Simulation summary

rMS-RPBEl predicts that TaNb2Ru [F-43m, No. 216] has a formation energy from the elements of -0.26 eV/atom.
optB86b-vdW gives ordered Hf0.25Zr0.75B [Cm, No. 8] (remark: doubtful: it includes the strain energy of another functional's geometry) a formation energy from the elements of -0.73 eV/atom.
DFT (r2SCAN) predicts that Hf3ZrRu4Sb4 [P-43m] has a formation energy from the elements of -0.62 eV/atom.
DFT (LDA) gives NbPt2Ge3 [Pm, No. 6] (remark: doubtful: it includes the strain energy of another functional's geometry) a formation energy from the elements of -0.35 eV/atom.
RPA@r2SCAN gives AgPt3 [Pmmm, No. 47] a formation energy from the elements of 0.04 eV/atom.
hybrid DFT (HSE06) gives ordered AlP0.6Sb0.4 [R3m, No. 160] a formation energy from the elements of -0.47 eV/atom.
DFT (r2SCAN) gives AgCuZnAl [P4mm, No. 99] a formation energy from the elements of -0.09 eV/atom.
r2SCAN+rVV10 gives TaTiSi [Cmcm, No. 63] a formation energy from the elements of -0.54 eV/atom.